SCAN+rVV10 run on Sr3Mg2Au4Ga2 [P-3m1], neutral Sr vacancy (next to 6 Au, 3 Ga and 3 Mg), 44-atom cell, from the pure elements (remark: doubtful: it includes the strain energy of another functional's geometry) finished: energy of formation = 3.14 eV
r2SCAN run on TaSn [P213], (001) surface, 8.1 Å film finished: specific surface energy = 1.42 J m-2
r2SCAN run on BeTl2SiTe4 [I-42m] finished: ΔHf = -0.31 eV atom⁻¹
r2SCAN run on WTi3C4 [I4/mmm], (1 0 0) surface, 10.7 Å thick layer finished: average nearest-neighbor distance = 2.091 Å, film thickness measured between the outermost atomic centers = 8.694 Å, shortest interatomic contact = 1.962 Å
HSE06 run on BaLaPSe [R3m] finished: unit-cell edge length a = 4.435 Å, c lattice constant = 22.41 Å, mass per unit volume = 5.039 g/cm³, average nearest-neighbor distance = 3.087 Å, average nearest-neighbor distance around P (CN = 6) = 3.114 Å
SOGGA11 run on CuIn3P2S2 [P-4m2] finished: calculated E_gap = 0.00 eV
r2SCAN run on Pt2Pd3Zn2 [C2/m], (1 0 0) surface, 4.4 Å thick layer finished: electronic density of states near the Fermi level (within about 0.2 eV) = 0.991 states/eV per atom
LDA run on IrIn [C2/m], (010) surface, 6.7 Å film (remark: doubtful: it includes the strain energy of another functional's geometry) finished: specific surface energy = 1.70 J m-2
WC run on RuPdP [F-43m], (1 1 0) surface, 9.8 Å thick layer finished: E_vac − EF = 4.80 eV
PBEsol run on KIn5S8 [C2/m], neutral point defect In(i), 28 atoms per supercell finished: calculated largest eigenvalue gap in the neighborhood of the Fermi level = 0.983 eV, calculated highest occupied to lowest unoccupied eigenvalue gap = 0.000 eV
r2SCAN run on BaAg2Al [P63/mmc], (10-10) surface, 4.0 Å film finished: average nearest-neighbor distance = 2.845 Å, film thickness measured between the outermost atomic centers = 2.724 Å, shortest interatomic contact = 2.695 Å
r2SCAN+D3(BJ) run on InSbSTe2 [P1] finished: calculated largest eigenvalue gap in the neighborhood of the Fermi level = 0.380 eV, calculated highest occupied to lowest unoccupied eigenvalue gap = 0.380 eV